Calculated properties

1. Al/Cu(110) (single adatom, 1.5% biaxial compression): r2SCAN+rVV10 d(ad–Cu), shortest, most stable site 2.46 angstrom, vertical distance above the outermost atom of the clean surface, at the minimum-energy site 1.21 angstrom, net atomic charge from Bader analysis at the most stable site 1.02 e, magnitude of the adatom's Hirshfeld magnetic moment (spin only) at the lowest-energy site 0.00 Bohr magnetons